{"formula": "gaseous WO2I⁻", "case": "anion of: iododioxotungsten", "xc": "ωB97M-V//ωB97X-D3(BJ)", "remark": "spin-contaminated", "multiplicity of the electronic ground state": 1}
{"formula": "gaseous Ru(acac)(CO)2⁺", "case": "cation of: (acetylacetonato)dicarbonylruthenium", "xc": "ωB97M-V//ωB97X-D3(BJ)", "multiplicity of the electronic ground state": 1}
{"formula": "gaseous P2", "case": "name: diphosphorus", "xc": "ωB97M-V//ωB97X-D3(BJ)", "multiplicity of the electronic ground state": 1}
{"formula": "gaseous CoI3⁺", "case": "rearranged, cation of: cobalt triiodide", "xc": "ωB97M-V//ωB97X-D3(BJ)", "multiplicity of the electronic ground state": 4}
{"formula": "gaseous CoCp(PH3)⁺", "case": "cation of: (cyclopentadienyl)(phosphine)cobalt", "xc": "ωB97M-V//ωB97X-D3(BJ)", "multiplicity of the electronic ground state": 4}
{"formula": "gaseous Rh(acac)(C2H4)2", "case": "acac: acetylacetonato", "xc": "ωB97M-V//PBE0-D3(BJ)", "ground-state spin multiplicity (2S+1)": 1}
{"formula": "gaseous RhCl(CO)", "xc": "ωB97M-V//ωB97X-D3(BJ)", "ground-state spin multiplicity (2S+1)": 3}
{"formula": "gaseous GeClBr", "case": "name: bromochlorogermylene", "xc": "ωB97M-V//ωB97X-D3(BJ)", "multiplicity of the electronic ground state": 1}
{"formula": "gaseous RuF2(OH)", "case": "name: difluoro(hydroxo)ruthenium", "xc": "ωB97M-V//ωB97X-D3(BJ)", "multiplicity of the electronic ground state": 4}
{"formula": "gaseous CrS⁺", "case": "cation of: chromium monosulfide", "xc": "ωB97M-V//ωB97X-D3(BJ)", "remark": "spin-contaminated", "multiplicity of the electronic ground state": 4}
{"formula": "gaseous WCl5(NCMe)⁺", "case": "cation of: (acetonitrile)pentachlorotungsten", "xc": "ωB97M-V//ωB97X-D3(BJ)", "multiplicity of the electronic ground state": 1}
{"formula": "gaseous NiPr", "case": "name: isopropylnitrene", "xc": "ωB97M-V//ωB97X-D3(BJ)", "multiplicity of the electronic ground state": 3}
{"formula": "gaseous TiMe2⁺", "case": "cation of: dimethyltitanium", "xc": "ωB97M-V//ωB97X-D3(BJ)", "multiplicity of the electronic ground state": 2}
{"formula": "gaseous InH(NEtMe)⁺", "case": "cation of: (ethylmethylamido)hydridoindium", "xc": "ωB97M-V//ωB97X-D3(BJ)", "multiplicity of the electronic ground state": 1}
{"formula": "gaseous CoCl(CO)", "case": "name: carbonylchlorocobalt", "xc": "ωB97M-V//ωB97X-D3(BJ)", "multiplicity of the electronic ground state": 3}
{"formula": "gaseous Nb(NMe2)3", "case": "name: tris(dimethylamido)niobium", "xc": "ωB97M-V//ωB97X-D3(BJ)", "multiplicity of the electronic ground state": 3}
{"formula": "gaseous Ru(MeCp)(dmpd)⁻", "case": "rearranged, anion of: (2,4-dimethylpentadienyl)(methylcyclopentadienyl)ruthenium", "xc": "ωB97M-V//ωB97X-D3(BJ)", "remark": "the ion is at best metastable", "multiplicity of the electronic ground state": 2}
{"formula": "gaseous Zr(NH2)⁻", "case": "anion of: amidozirconium", "xc": "ωB97M-V//ωB97X-D3(BJ)", "multiplicity of the electronic ground state": 3}
{"formula": "gaseous NiH(acac)", "case": "name: (acetylacetonato)hydridonickel", "xc": "ωB97M-V//ωB97X-D3(BJ)", "multiplicity of the electronic ground state": 3}
{"formula": "gaseous Ta(O)H⁻", "case": "anion of: hydridooxotantalum", "xc": "ωB97M-V//ωB97X-D3(BJ)", "multiplicity of the electronic ground state": 2}
{"formula": "gaseous RhCp(thf)⁺", "case": "cation of: (cyclopentadienyl)(tetrahydrofuran)rhodium", "xc": "ωB97M-V//ωB97X-D3(BJ)", "multiplicity of the electronic ground state": 2}
{"formula": "gaseous AlF2", "xc": "ωB97M-V//PBE0-D3(BJ)", "ground-state spin multiplicity (2S+1)": 2}
{"formula": "gaseous HfMe(OMe)", "case": "name: methoxo(methyl)hafnium", "xc": "ωB97M-V//ωB97X-D3(BJ)", "multiplicity of the electronic ground state": 1}
{"formula": "gaseous FeBr⁺", "case": "cation of: iron monobromide", "xc": "ωB97M-V//ωB97X-D3(BJ)", "multiplicity of the electronic ground state": 5}
{"formula": "gaseous SnEt⁻", "case": "anion of: ethyltin", "xc": "ωB97M-V//ωB97X-D3(BJ)", "multiplicity of the electronic ground state": 3}
{"formula": "gaseous AlMe(SH)⁻", "case": "anion of: methyl(sulfanyl)aluminium", "xc": "ωB97M-V//ωB97X-D3(BJ)", "multiplicity of the electronic ground state": 1}
{"formula": "gaseous MoCl3I⁻", "case": "anion of: trichloroiodomolybdenum", "xc": "ωB97M-V//ωB97X-D3(BJ)", "multiplicity of the electronic ground state": 4}
{"formula": "gaseous Hf(NMe2)2(OEt)⁺", "case": "cation of: bis(dimethylamido)(ethoxo)hafnium", "xc": "ωB97M-V//ωB97X-D3(BJ)", "multiplicity of the electronic ground state": 1}
{"formula": "gaseous ReO2Br⁻", "case": "anion of: bromodioxorhenium", "xc": "ωB97M-V//ωB97X-D3(BJ)", "multiplicity of the electronic ground state": 2}
{"formula": "gaseous AsS2⁻", "case": "anion of: arsenic disulfide", "xc": "ωB97M-V//ωB97X-D3(BJ)", "multiplicity of the electronic ground state": 1}
{"formula": "gaseous Bi(vinyl)2⁺", "case": "cation of: divinylbismuth", "xc": "ωB97M-V//ωB97X-D3(BJ)", "multiplicity of the electronic ground state": 1}
{"formula": "gaseous CoCl(CO)2⁻", "case": "anion of: dicarbonylchlorocobalt", "xc": "ωB97M-V//ωB97X-D3(BJ)", "remark": "spin-contaminated", "multiplicity of the electronic ground state": 2}